Computed values

Q: What does LDA give for triclinic Sc2Mo2BC2 [#1] (remark: doubtful: it includes the strain energy of another functional's geometry)?
A: The energy of mixing ΔE_mix (reference states: Sc2Mo2C3 and Sc2Mo2B3, both in space group C2/m) is 21.01 meV per atom.